Task: estimate the r2SCAN+rVV10 result for the ligand transfer F* + AlCl2(CH3) → Cl* + AlFCl(CH3), which hands Cl to a top Zr atom (originally bonded to 6 F) on β-phase ZrF4(-111) (1.80 nm^2 surface supercell).
Answer: r(Cl–Zr) for the newly formed bond, product 2.33 Å